crystal & space group & experiment & functional & remark & ΔE$_f$ [eV/atom] \\
\hline
Al$_2$Ga$_2$SiO$_8$ & No. 12 & - & DFT (PBEsol) & - & -2.56 \\
In$_3$P$_2$As & No. 44 & - & rVV10 & doubtful: it includes the strain energy of another functional's geometry & -0.18 \\
MgBeSn$_2$As$_4$ & No. 82 & - & HSE06 hybrid DFT & - & -0.31 \\
Zr2TiTe6 & R-3 & - & vdW-DF-cx & doubtful: it includes the strain energy of another functional's geometry & -0.81 \\
ScVO$_4$ (scandium vanadate) & No. 13 & - & r2SCAN meta-GGA & - & -3.12 \\
Na$_2$LaBiS$_4$ & No. 10 & - & DFT-LDA & - & -1.40 \\
Ca$_2$Ag & No. 139 & - & PET-OMAD-S (machine-learned potential) & - & -0.20 \\
HfZrTiSeS5 & Cm & - & HSE06+D3(BJ) & - & -1.70 \\
FeRu$_3$ & No. 12 & - & r2SCAN meta-GGA & not the ground state & 0.16 \\
ordered Ga$_{0.6}$Al$_{0.4}$Bi & No. 119 & - & r²SCAN+SOC & - & 0.02 \\
Sr$_2$ZrTiO$_6$ & No. 12 & - & HSE06 hybrid DFT & - & -3.38 \\
Ca$_2$Pt$_3$Sn & No. 166 & - & optB88-vdW & doubtful: it includes the strain energy of another functional's geometry & -0.96 \\
Hf$_2$PtPd & No. 123 & - & DFT (PBEsol) & - & -0.80 \\
orthorhombic TiPd martensite & - & - & rMS-RPBEl & - & -0.61 \\
BaSr$_2$MgO & No. 123 & - & RPA@r²SCAN & doubtful: it includes the strain energy of another functional's geometry & -1.15 \\
Cl3F & Cmc21 & - & PBEsol+D3(BJ) & - & -0.39 \\
Cu2InGaTe4 & I-42m & - & OFR2 & - & -0.30 \\
AgInSn & No. 26 & - & HSE06 hybrid DFT & doubtful: it includes the strain energy of another functional's geometry & 0.04 \\
Ba$_2$NiHg & No. 160 & - & HSE06 hybrid DFT & - & -0.20 \\
chalcopyrite AgGaSe2 & I-42d & formation enthalpy -239.4 kJ/mol, or -0.6203 eV/atom (298 K, EMF) & WC & doubtful: it includes the strain energy of another functional's geometry & -0.40 \\
TaNb2Mo3Al2 & C2 & - & SevenNet-l3i5 (machine-learned potential) & - & -0.24 \\
TlSrFCl2 & P21/m & - & rev-vdW-DF2 & - & -2.35 \\
Pb2Si3C3 & Pm & - & rVV10 & - & 0.35 \\
TbZnSn$_2$ & No. 129 & - & SevenNet-0 (machine-learned potential) & - & -0.49 \\